[DFT (PBEsol)] Sc-site Cl at the [001] symmetric tilt Σ5 (210) boundary in the L1₂ intermetallic Al3Sc, one solute atom per 1.12 nm² (remark: not checked against measurements; the solute relaxes over 1 Å off that site): impurity segregation energy at the most favourable site with respect to a substitutional lattice site in bulk Al3Sc (negative = exothermic) = -0.99 eV